Simulation summary

Q: What does r²SCAN give for Ti4Cr2In3C3 (space group C2/c)?
A: The volume is 14.4 Å³/atom.

Q: What does r²SCAN give for intermetallic FeIr2Zn (space group No. 123)?
A: The volume is 13.5 Å³/atom.

Task: estimate the r²SCAN result for intermetallic ZrTi4Co5 (space group No. 123).
Answer: volume 13.9 Å³/atom

Q: What does r2SCAN+rVV10 give for RhTh4Te2Se (space group No. 10)?
A: The volume is 29.0 Å³/atom.

Task: estimate the r²SCAN result for intermetallic ScPt2Al (space group No. 47).
Answer: volume 15.8 Å³/atom

Q: What does r²SCAN give for Pd2RhSb (space group F-43m)?
A: The volume is 15.8 Å³/atom.

Q: What does r²SCAN give for YMn2BC (space group No. 8)?
A: The volume is 12.3 Å³/atom.

Q: What does r²SCAN give for TaFeRuGe (space group F-43m)?
A: The volume is 14.0 Å³/atom.

Q: What does r2SCAN+rVV10 give for PtAsTe4 (space group No. 12)?
A: The volume is 26.2 Å³/atom.

Task: estimate the r²SCAN result for Ba2Pt6GeSb (space group No. 166).
Answer: volume 23.2 Å³/atom

Task: estimate the r2SCAN+rVV10 result for the strontium yttrium nickel telluride SrYNiTe3 (space group No. 12).
Answer: volume 29.0 Å³/atom

Task: estimate the r²SCAN result for the sodium thallium yttrium fluoride Na2TlYF8 (space group No. 47).
Answer: volume 13.0 Å³/atom